PET-OMAD-S (machine-learned potential) predicts that InSH in P-6m2, no. 187 (lattice parameters set to ScSH values) has a K$_{0}$ of 190 GPa.
DFT (LDA) predicts that BaYMn$_{4}$P$_{4}$ (barium yttrium manganese phosphide) in P4/mmm, no. 123 (remark: doubtful) has a lowest zone-center optical phonon frequency (negative if imaginary) of 87.97 cm⁻¹.